First-principles data

Compound, Case, Method, Remark, Result
Ga_Al near the Al₂O₃/GaN(0001) interface, "0.9 Å into the amorphous Al2O3 from interface 2, the N face, (000-1), of GaN against Al2O3, at a site bonded to 1 N + 3 O, Fermi level at the VBM of GaN, against α-Ga and fcc Al", r2SCAN, one site in one model; not checked against measurements, ΔHf (q = 0) 2.62 eV
interstitial C near the interface of SiO2 on the polar faces of 4H-SiC (model 3), "1.9 Å into the 4H-SiC from interface 1, the Si face, (0001), of 4H-SiC against SiO2, bonded to 1 C + 2 Si at charge +2, bonded to 4 Si at charge -2, Fermi level at the VBM of 4H-SiC, against graphite", HSE06, one site in one model; the defect moves or rebonds away from this site; its depth differs with its charge; not checked against measurements, ΔHf (q = -1) 7.78 eV; ΔHf (q = -2) 10.75 eV
SiCl on Ru/Si-terminated RuSi(110) (CsCl type) with 14.4 Si/nm² precoverage, 0.97 nm² surface supercell, rev-vdW-DF2, this method missed its lab check on clean surfaces; the surface itself rearranges; an adsorbed state may be short-lived, formation energy w.r.t. SiH₄(g) + HCl(g) + H₂(g) -1.15 eV; change in E_ads with respect to the pristine surface (positive = less strongly bound) 0.41 eV
"Ir(CH₂CHCH)/IrAl(110) adsorption system (Al/Ir-terminated, 5.9 Al(CH₃)/nm² preadsorbed)", 1.02 nm² surface supercell, rev-vdW-DF2, "this method missed its lab check on clean surfaces; the layer rearranges into a higher form than its reference, and a lower one may exist; an adsorbed state may be short-lived", formation energy referenced to solid Ir and gas-phase CH₄ and H₂ 2.96 eV; change in E_ads with respect to the pristine surface (positive = less strongly bound) -0.62 eV
H_i in the SiO₂/Si(001) interface region under +1.5% biaxial strain, "5.5 Å into amorphous SiO₂ from interface 1, bonded to 1 O at charge +1 and to 1 Si at charge -1, EF at the Si VBM, H₂ molecule reference", HISS, one site in one model; its depth differs with its charge; not checked against measurements, ΔHf (q = -1) 2.72 eV
Al(CH3CH(CH2)CH3) adsorbed on Al-terminated NiAl(100), -, rev-vdW-DF2, this method missed its lab check, formation energy referenced to solid Al and gas-phase CH₄ and H₂ 1.24 eV
one F atom replacing one O atom in amorphous In-Zn oxide (In:Zn atomic ratio 1:5), "mean over 3 sites with 3 Zn around the defect's anion, Fermi level at the conduction band minimum, against ½F2 and ½O2", HSE06, a learned potential made the glass; not checked against measurements, charged-state formation energy (q = +1) -1.44 eV
near-interface O interstitial in the o-Hf₀.₅Zr₀.₅O₂(100)/a-Al₂O₃ stack, "4.4 Å into the amorphous Al2O3 from interface 1, bonded to 3 Al at charge 0, bonded to 3 Al at charge -2, Fermi level at the VBM of orthorhombic Hf0.5Zr0.5O2, against O2 molecules", HISS, one site in one model; not converged with the cell's size; its depth differs with its charge; not checked against measurements, ΔHf (q = -2) 6.94 eV
cyclo-C(CH₃)CH₂CH₂CHCH/HfN(100) (Hf/N termination), -, r²SCAN+rVV10//rev-vdW-DF2, the same calculation in rev-vdW-DF2 missed its lab check, formation energy relative to CH₄(g) and H₂(g) 4.78 eV
SiHI₂ on Si-terminated Mo₃Si(110) with 17.7 Mo atoms per nm² preadsorbed, 1.35 nm² surface supercell, RPBE//rev-vdW-DF2, the same calculation in rev-vdW-DF2 missed its lab check on clean surfaces; an adsorbed state may be short-lived, formation energy w.r.t. HI(g) + SiH₄(g) + H₂(g) -3.54 eV
Al(CH3CH(CH2)CH3)2 adsorbed on Al/Cu-terminated θ-CuAl2(101), -, rev-vdW-DF2, this method missed its lab check, formation energy referenced to solid Al and gas-phase CH₄ and H₂ 4.04 eV
oxygen interstitial defect in amorphous In-Ga-Zn oxide of metal composition In:Ga:Zn = 1:1:4, "mean over 4 sites with 1 In + 2 Zn around the defect's anion, Fermi level at the conduction band minimum, against ½O2", HSE06, "a learned potential made the glass; not checked against measurements, and a related check on crystals missed", charged-state formation energy (q = -2) -1.04 eV
SiH2Cl adsorbed on Si-terminated CoSi2(111) precovered with 2.7 Me-amd per nm², "1.49 nm² cell, Me-amd: N,N'-dimethylacetamidinate", rev-vdW-DF2, this method missed its lab check on clean surfaces; the layer has a lower arrangement that the search missed, formation energy w.r.t. SiH₄(g) + HCl(g) + H₂(g) -2.19 eV
CH₃CHI adsorbed on a Rh(111) slab already carrying 2.5 Me-amd per nm², "1.57 nm² cell, Me-amd: N,N'-dimethylacetamidinate", r²SCAN+rVV10//rev-vdW-DF2, the same calculation in rev-vdW-DF2 missed its lab check on clean surfaces; the slab's lower magnetic state isn't used, formation energy w.r.t. CH₄(g) + HI(g) + H₂(g) 1.08 eV
Ti(N(CH3)2)3Cp adsorbed on N/Ti-terminated TiN(100), -, optB88-vdW//rev-vdW-DF2, the same calculation in rev-vdW-DF2 missed its lab check, formation energy E_f with respect to Ti(N(CH₃)₂)3Cp(g) -1.38 eV
c-C(C)CHCHCHCH adsorbed on HfSi(210) with Si termination (cell axes b < c < a), -, RPBE//rev-vdW-DF2, the same calculation in rev-vdW-DF2 missed its lab check, formation energy relative to CH₄(g) and H₂(g) 8.38 eV
"CH₃CH₂CH₂ adsorbate on Ni₂Al₃(10-11), Al-terminated", -, r²SCAN+rVV10//rev-vdW-DF2, the same calculation in rev-vdW-DF2 missed its lab check, formation energy relative to CH₄(g) and H₂(g) 1.19 eV
an O vacancy near the interface of amorphous Al2O3 on monolayer WSe2, "3.8 Å into the amorphous Al2O3 from interface 2, at a site bonded to 3 Al, Fermi level at the VBM of monolayer WSe2, against O2 molecules", HSE06+D3(BJ), one site in one model; not converged with the cell's size; a lower structure may be missing; not checked against measurements, ΔHf (q = +2) 2.62 eV
adsorbed cyclo[C(CH)CCCHCH] on Al-terminated ZrAl₃(110) in the D0₂₃ structure, -, r²SCAN+rVV10//rev-vdW-DF2, the same calculation in rev-vdW-DF2 missed its lab check, formation energy relative to CH₄(g) and H₂(g) 8.03 eV
near-interfacial B_i defect in a SiO₂/Si₃N₄ stack, "1.1 Å into the amorphous Si3N4 from interface 2, bonded to 1 N + 2 O at charge +3, bonded to 1 N + 1 O + 1 Si at charge -1, Fermi level at the VBM of amorphous Si3N4, against α-rhombohedral B", HISS, one site in one model; includes a wider rearrangement of the stack; not converged with the cell's size; not checked against measurements, ΔHf (q = -1) 5.02 eV
Sn substituting for Ga near the a-Al₂O₃/a-InGa₃Zn₂O₈ interface, "4.3 Å into the amorphous InGa3Zn2O8 from interface 1, at a site bonded to 4 O, Fermi level at the VBM of amorphous InGa3Zn2O8, against grey Sn and α-Ga", r2SCAN, one site in one model; includes a wider rearrangement of the stack; not converged with the cell's size; not checked against measurements, ΔHf (q = +1) -1.64 eV
an interstitial N2 molecule in amorphous In-Zn oxide (In:Zn = 1:3), "at a site beside a void where it rests at charge 0 as an N2 molecule, with N bonded to no metal, and N bonded to Zn at 2.27 Å, Fermi level at the conduction band minimum, against N2 gas", HSE06 (relaxed in HSE06), a learned potential made the glass; not checked against measurements; without dispersion; one site in one model, charged-state formation energy (q = 0) 1.48 eV
In on Al's site near the interface of Al2O3 on As-terminated In0.5Ga0.5As(001), "0.4 Å into the amorphous Al2O3 from interface 1, the upper As-terminated (001) face of In0.5Ga0.5As against Al2O3, at a site bonded to 4 O, Fermi level at the VBM of In0.5Ga0.5As, against tetragonal In and fcc Al", r2SCAN, one site in one model; includes a wider rearrangement of the stack; not checked against measurements, ΔHf (q = 0) 3.56 eV
SiH3SiHSiH3 adsorbed on Si-terminated NiSi2(111) precovered with 1.7 PF3 per nm², 1.15 nm² cell, r²SCAN+rVV10//rev-vdW-DF2, the same calculation in rev-vdW-DF2 missed its lab check on clean surfaces; an adsorbed state may be short-lived, formation energy relative to SiH₄(g) and H₂(g) -1.01 eV; change in E_ads with respect to the pristine surface (positive = less strongly bound) -0.11 eV
oxygen vacancy near the a-La₂O₃/a-SiO₂ interface, "distance to interface 1 = 0.5 Å, in a-La₂O₃, neighbors 2 × La, 1 × Si, EF − E_VBM(a-La₂O₃) = 0, μ from the O₂ molecule", HSE06, one site in one model; not checked against measurements, ΔHf (q = 0) 5.46 eV
CH₃C(C)CH₂ on Al/Ru-terminated RuAl(110), -, rev-vdW-DF2, this method missed its lab check, formation energy relative to CH₄(g) and H₂(g) 3.04 eV
CH₂CHO_ads on platinum (111), -, r²SCAN+rVV10//rev-vdW-DF2, the same calculation in rev-vdW-DF2 missed its lab check, formation energy w.r.t. CH₄(g) + H₂O(g) + H₂(g) 2.30 eV
oxygen vacancy near the a-ZrO₂/a-Al₂O₃ interface, "2.0 Å from interface 1 on the amorphous ZrO₂ side, bonded to 3 Zr atoms, EF at the valence-band top of amorphous ZrO₂, relative to molecular O₂", HSE06, one site in one model; not checked against measurements, ΔHf (q = 0) 6.29 eV
Ir* on Ir(111) in the presence of 5.8 preadsorbed N* per nm², 1.03 nm² surface supercell, r²SCAN+rVV10//rev-vdW-DF2, the same calculation in rev-vdW-DF2 missed its lab check on clean surfaces, formation energy with solid elemental Ir as reference 2.05 eV; change in E_ads with respect to the pristine surface (positive = less strongly bound) 0.11 eV
"AlH(CH₃)/CoAl(110) adsorption system (Al/Co-terminated, 3.3 CH₂CHCH₂/nm² preadsorbed)", 0.91 nm² surface supercell, RPBE//rev-vdW-DF2, the same calculation in rev-vdW-DF2 missed its lab check on clean surfaces, formation energy with respect to solid Al and gas-phase CH₄ -0.88 eV; change in E_ads with respect to the pristine surface (positive = less strongly bound) 0.24 eV
SiHCl₂ on Co/Si-terminated CoSi(100) with preadsorbed acac (2.6 nm⁻²), "1.56 nm² cell, acac: acetylacetonate", rev-vdW-DF2, this method missed its lab check on clean surfaces, formation energy w.r.t. HCl(g) + SiH₄(g) + H₂(g) -2.61 eV
"O vacancy near the interface between amorphous Al₂O₃ and bixbyite In₂O₃(001), Al₂O₃ on top", "7.2 Å into the bixbyite In2O3 from interface 2, at a site bonded to 4 In, Fermi level at the VBM of bixbyite In2O3, against O2 molecules", HSE06, one site in one model; not checked against measurements, ΔHf (q = +2) -1.58 eV; ΔHf (q = +1) 1.19 eV; ΔHf (q = 0) 3.97 eV